When the OH adsorbate on the Rh(211) slab with a pre-existing adlayer of 1.7 Cp rings/nm² (cell cross-section 1.78 nm^2) is calculated with rev-vdW-DF2 (remark: the search may have missed a lower arrangement of the layer), the minimum adsorbate–surface O–Rh distance is 2.08 Å and the O–H bond length in the adsorbate is 0.98 Å.